First-principles data

| Crystal | Symmetry | Functional | Bulk resistivity times mean free path along the axis where the product is largest [×10⁻¹⁶ Ω m²] |
|---|---|---|---|
| Ag1 Ba1 Ge2 Zn1 | I4̄m2 | DFT (r2SCAN) | 20.5 |